Simulation summary

tetragonal SnGaPt$_2$Ba (space group No. 129) was studied in r2SCAN, where its reflectance (450 nm) equals 42 %, its reflectance (550 nm) equals 57 %, its reflectance (633 nm) equals 63 % and its reflectance (650 nm) equals 64 %. Within r2SCAN, orthorhombic Sn$_5$GaIn$_6$ (space group No. 71) is found to have a reflectance (450 nm) of 85 %, a reflectance (550 nm) of 85 %, a reflectance (633 nm) of 86 % and a reflectance (650 nm) of 86 %.